η-AuSn4 in Ccce, (001) surface, 6.7 Å film by SevenNet-l3i5 (machine-learned potential) -> surface formation energy 0.26 J m-2
trigonal Ga₂NAs in P3m1 by r2SCAN+D4 -> N(E) within ~0.2 eV of EF 0.104 states/eV per atom